First-principles data

| Crystal | Space group | System | Method | Remark | Result |
|---|---|---|---|---|---|
| Si<sub>3</sub>H | - | 2D sheet | LDA | - | EA 3.97 eV |
| InGa<sub>2</sub>AlP<sub>4</sub> (indium gallium aluminum phosphide) | Cm, no. 8 | (010) facet, film 9.8 angstroms in thickness | LDA | - | computed band-gap energy 1.49 eV |
| Be<sub>2</sub>Al<sub>3</sub>GaO<sub>8</sub> (beryllium aluminum gallium oxide) | Pm, no. 6 | neutral oxygen monovacancy (site 5 of 8), 42-atom supercell, elemental reference states | MACE-MPA-0 (machine-learned potential) | - | formation energy 6.47 eV |
| NiCu<sub>4</sub> intermetallic | C2/m, no. 12 | (100) facet, film 7.1 angstroms in thickness | LDA | - | γ<sub>surf</sub> 2.23 J m⁻² |
| NaCu<sub>7</sub>O<sub>4</sub> (sodium copper oxide) | C2/m, no. 12 | substitutional fluorine impurity at the oxygen site (4-fold site), 1 out of 8 | PBEsol | doubtful: the moment doesn't fit the electron count, so bands are partly filled on this k-mesh | total spin magnetic moment of the cell 0.670 μ_B; maximum atom-resolved spin moment 0.070 μ_B |
| Nb<sub>16</sub>As<sub>11</sub>P<sub>4</sub>Se | C2, no. 5 | - | PBEsol | - | computed occupied-unoccupied gap 0.000 eV |
| Li<sub>3</sub>Fe<sub>3</sub>TeO<sub>8</sub> | R-3m, no. 166 | - | PBEsol | - | a-axis length 6.042 angstrom; lattice parameter c 14.66 angstrom |
| RbAuO<sub>2</sub> (rubidium gold oxide) | Cmcm, no. 63 | (100) facet, film 9.4 angstroms in thickness | PBEsol | - | ionization energy 3.59 eV |